Computed values

Crystal & Symmetry & System & Theory & Remark & Result \\
\hline
α-Ga$_{2}$O$_{3}$:Ti (R-3c) with Ti_Ga on 6.25% of Ga sites, 2.6×10²¹ cm⁻³ & - & periodic array of neutral dopants, undoped r2SCAN lattice, site symmetry 1, no SOC & LAK on r²SCAN geometries & not checked against measurements & calculated band gap of the pristine host 3.833 eV \\
reaction of the F⁻ anion with MoO$_{2}$(OH)–OMoO$_{2}$OH (model compound for MoO$_{3}$) that cleaves the Mo–O linkage in water & - & 1 M etchant, 6 more waters treated explicitly, bond from the metal to the incoming group forms first & ωB97M-V/SMD//B3LYP-D4 & this method missed its lab check; no saddle was found, so a constrained structure stands in for it; includes the metal's uptake of water; the metal may hold too few waters; forms with a further bridge, which can be much lower, were left out & relative free energy of TS2 at 25 °C (Mo-O cleavage, separated reactants taken as zero) -20.7 kJ mol⁻¹ \\
a bilayer of α-In2Se3-type Al2Te3 (fourfold side down) in AbBcA BcCaB stacking & - & sites lettered from the bottom, anions in capitals & DFT-LDA & not checked against measurements; rough, as the gap is nearly or fully closed & interlayer distance between facing atomic planes 3.259 Å; electrostatic potential of the top vacuum region relative to the bottom one -2077.4 mV; rigid-layer shear mode frequency 13.9 cm^-1; wavenumber of the rigid-layer breathing mode 21.5 cm^-1 \\
(101) surface of α-cristobalite SiO$_{2}$ with a single-silanol density of 4.9 nm⁻² & - & adsorbed product of the step O-Zr(NMe2)3* + O3 → O-Zr(NMe2)2(NMeCH2-OOOH)* (earlier: Zr(NMe2)4 binds at O-H and loses NMe2 as HNMe2), coverage 0.61 × 10¹⁴ cm⁻² & r²SCAN on r²SCAN+rVV10 geometries & the product may have lower forms & adsorbate-induced vacuum level shift relative to the adsorbate-free surface -0.44 eV \\
θ-Al$_{2}$O$_{3}$ & C2/m, No. 12 & interstitial hydrogen adjacent to interstitial hydrogen, charge -1, spin 1/2, about C1 symmetry, nucleus: H with 1 O at 1.50 Å, part of the defect and with the most spin & hybrid DFT (HSE06) & this charge is never the stable one & ¹H A-tensor principal component of least magnitude 831 MHz; median-magnitude eigenvalue of A(¹H) 844 MHz; largest-magnitude principal value of the ¹H hyperfine tensor 866 MHz \\
the reactant complex of the gas-phase abstraction W((CH3)3CN)2(N(CH3)2)2 + OH → W(CH3C(CH2)(CH3)N)((CH3)3CN)(N(CH3)2)2 + H2O & - & doublet & PBE0-D3(BJ)//ωB97X-D3(BJ) & not checked against measurements & enthalpy minus the summed enthalpies of the isolated reactants, all at 298 K -159.8 kJ mol⁻¹ \\
bare anatase TiO2(101) & - & reaction SiH2Cl2 → SiH2Cl* + Cl* (dissociative adsorption), 1.16 nm² cell & transition-state theory on r²SCAN+rVV10 & this method missed its lab check on barriers; other bonds change too & common logarithm of the reaction rate in s⁻¹ per open site under 1 Torr of reactant gas at 300 °C 4.3; common logarithm of the reaction rate in s⁻¹ per open site under 1 Torr of reactant gas at 400 °C 3.8; common logarithm of the rate coefficient in s⁻¹ for reaction from the adsorbed state at T = 100 °C 8.1; common logarithm of the rate coefficient in s⁻¹ for reaction from the adsorbed state at T = 200 °C 9.0; common logarithm of the rate coefficient in s⁻¹ for reaction from the adsorbed state at T = 300 °C 9.6; common logarithm of the rate coefficient in s⁻¹ for reaction from the adsorbed state at T = 400 °C 10.0 \\
Si$_{2}$N$_{2}$O & Cmc2$_{1}$, No. 36 & titanium incorporated on the silicon sublattice, spin state with total moment 1 μB for defect charge -1 and 2 μB for defect charge -2 & DD-r²SCAN & one charge is never the lowest (negative U); such values missed their lab check & relaxation energy in charge state -1, from the equilibrium geometry of charge state -2 1.00 eV; HR factor, q = -1, starting at the q = -2 geometry 17; ħΩ (charge -1, -1/-2 configuration coordinate) 49 meV; relaxation energy in charge state -2, from the equilibrium geometry of charge state -1 0.93 eV; HR factor, q = -2, starting at the q = -1 geometry 17; ħΩ (charge -2, -1/-2 configuration coordinate) 44 meV \\
(CH$_{3}$)$_{3}$CNH$_{2}$* dissociation into (CH$_{3}$)$_{3}$CNH* + H* on the Mo(110) surface at an acac coverage of 2.3 nm⁻² & - & 1.75 nm² cell, acac: acetylacetonate & optB88-vdW//rev-vdW-DF2 & the same calculation in rev-vdW-DF2 missed its lab check on clean surfaces' barriers; the layer has a lower arrangement that the search missed; the barrier may be too high, as the path starts above the reactants' lowest state; the clean surface's cell may differ in width & transition-state energy relative to that on the clean surface, both referenced to the gas phase 0.84 eV \\
a shorted capacitor of polar (Pca21) Hf0.5Zr0.5O2 (111) between Ru(0001) electrodes & - & 6 cation planes thick, ordered alloy, hcp Ru strained to fit the film, abrupt single-domain model, polarization counted from cubic fluorite, with Sr in place of all the outermost cations and 1 O removed for each outermost cation at its top interface, polarized toward the top interface & PBEsol on r²SCAN+rVV10 geometries & not checked against measurements; rough, as the potential in the film isn't linear & out-of-plane E-field in the film (negative if depolarizing) 6.7 MV/cm \\
O-substituted N dangling bond (two Si neighbours) near the Si$_{2}$N$_{2}$O/Si(001) interface & - & at a depth of 4.6 Å in amorphous Si$_{2}$N$_{2}$O from interface 1 & hybrid DFT (HSE06) & one site in one model; not checked against measurements & ΔE$_{pass}$ vs. O$_{2}$ and N$_{2}$ molecules, Fermi level at the Si midgap (exothermic < 0) -4.09 eV \\
β-Ga$_{2}$O$_{3}$ & - & interstitial iron, charge state +3, 5 unpaired electrons, free-carrier scattering neglected, directionally averaged & r²SCAN + T-matrix and Boltzmann transport & this method missed its lab check on dopants that give free carriers; the defect's scattering is probably a little low; leaves out scattering by the defect's spin or reorientation & critical defect density n$_{c}$ for a 10% loss of lattice thermal conductivity (LTC) at room temperature 1.4e+19 cm^-3; critical defect density n$_{c}$ for a 50% loss of lattice thermal conductivity (LTC) at room temperature 2.3e+20 cm^-3 \\
BN & F-43m & Fe on B's site, net spin 5 μB at charge 0 and 4 μB at charge -1 & HISS & such values missed their lab check & emission bandwidth at 0 K for electron capture by a center of charge 0 0.58 eV; emission FWHM at 0 K for hole capture in charge state -1 0.57 eV \\
interstitial chlorine in amorphous In$_{2}$O$_{3}$ & - & charge -1, as a chloride ion, with Cl bonded to In at 2.46 Å, In at 2.93 Å & DFT (r2SCAN) & a learned potential made the glass & harmonic frequency of the defect's highest localized mode with the host clamped 263 cm^-1; net charge on that Cl (Bader partitioning) -0.66 e \\
clean InP(110) surface with an adsorbed Mg_2 cluster & - & before reaction with the surface & DFT (PBEsol) & the same calculation in r2SCAN+rVV10 missed its lab check; the flat form isn't level & energy of the heaped or upright form relative to the flat-lying form 0.81 eV \\
conversion of surface-bound Rh(N,N′-dimethylacetamidinato)(CO)$_{2}$ into Rh(CH$_{3}$NC(CH$_{3}$)NCH$_{2}$)(CO)$_{2}$* and an adsorbed H atom on a (111) rhodium surface with a coadsorbed CO layer of 7.6 per nm² & - & 1.57 nm² cell, Me-amd: N,N'-dimethylacetamidinate & optB88-vdW//rev-vdW-DF2 & the same calculation in rev-vdW-DF2 missed its lab check on clean surfaces' barriers & forward barrier E$_{a}$,fwd, referenced to the adsorbed reactant 0.39 eV; transition-state energy relative to that on the clean surface, both referenced to the gas phase 0.60 eV \\
amorphous In-Ga-Zn oxide (In:Ga:Zn = 2:1:3) & - & Ga atom (bonded to 4 O; 3.99 Å from the defect) at an O vacancy (charge +2; the missing O was bonded to 3 In and 1 Zn; nearest metals Zn at 2.1 Å, In at 2.2 Å, In at 2.4 Å, In at 2.6 Å and In at 3.5 Å) & DFT (r2SCAN) & such values missed their lab check; a learned potential made the glass; includes a lasting rearrangement of the glass & ⁷¹Ga quadrupole coupling constant (C_Q) 27.4 MHz; η$_{Q}$ 0.80 \\
wurtzite AlN & P63mc & Ca on Al's site next to Zn on Al's site, charge 0, spin 1, about C1 symmetry & r²SCAN on HSE06 geometries & - & total aluminum spin population 0.00 electrons; total calcium spin population 0.08 electrons; total nitrogen spin population 1.89 electrons; total zinc spin population 0.04 electrons \\
reaction WBr5(g) + 5/2 chd(g) → W(s) + 5/2 C6H6(g) + 5 HBr(g) & - & chd: 1,3-cyclohexadiene & CCSD(T) with measured sublimation enthalpies & - & enthalpy of reaction at 298 K -0.35 eV \\
additional cobalt atom in the amorphous La$_{2}$O$_{3}$ matrix & - & +1 charge state, Fermi level at the middle of the gap, averaged over supercells using the most stable site in each & HSE06 on r²SCAN geometries & not checked against measurements; a learned potential made the glass; the glass settled further in some cells; this method may prefer other sites & solution energy relative to a free cobalt atom -3.91 eV \\
monoclinic ZrO$_{2}$ & - & calcium incorporated on the zirconium sublattice, q = -1, S = 1/2, approximately C1 symmetry & DD-PBE0 on HSE06 geometries & this charge is never the stable one & total calcium spin population 0.00 electrons; total oxygen spin population 1.04 electrons; total zirconium spin population -0.03 electrons \\
amorphous InGaZnO_x (In/Ga/Zn molar ratio 3/1/2) & - & Zn atom (bonded to 4 O; 3.55 Å from the defect) at an O vacancy holding two H (charge 0; as two H on metals; the missing O was bonded to 4 In; nearest metals In at 2.1 Å, In at 2.2 Å, In at 2.5 Å, In at 2.5 Å and Ga at 3.6 Å) & DFT (r2SCAN) & not checked against measurements; a learned potential made the glass; with the core hole its sign may differ & initial-state Zn 1s core-level binding energy shift relative to the Zn average in the defect-free film -0.31 eV; initial-state Zn 1s core-level binding energy shift relative to the same atom in the defect-free structure 0.06 eV \\
HfZrO$_{4}$ & Pc, No. 7 & carbon incorporated on the oxygen sublattice adjacent to scandium incorporated on the hafnium sublattice, polar orthorhombic phase, Hf and Zr in alternate (001) planes, charge 0, spin 1/2, on the O site with 2 Hf and 1 Zr at a mean 2.11 Å, about C1 symmetry, nucleus: Sc with 6 O at 2.03 to 2.28 Å and 1 C at 2.26 Å, part of the defect, 2.26 Å from the atom with the most spin & hybrid DFT (HSE06) & this charge is never the stable one & site spin magnetisation (Voronoi-cell integration) 0.008 electrons; integrated s spin density inside the atomic PAW sphere -0.001 electrons; atomic p spin population ρ$_{p}$ (PAW sphere) 0.001 electrons; d-projected spin magnetization within the atom's PAW sphere 0.006 electrons \\
Si & Fd-3m & interstitial Ar at the Lomer edge dislocation, Burgers vector 1/2⟨110⟩, line along ⟨110⟩, glide plane (001), core structure: 5/7 ring, one defect per 15.4 Å of line & DFT (r2SCAN) & the crystal between the cell's cores is strongly sheared & distance between Ar and its closest neighboring atom at the core, charge 0 2.84 Å; net atomic charge of Ar at the dislocation core from Löwdin population analysis, charge state 0 0.20 e; lowest-energy site to core center distance (q = 0) 0.4 Å; percentage excess in Voronoi volume, in the pristine core, at its preferred site in charge state 0 8.1 % \\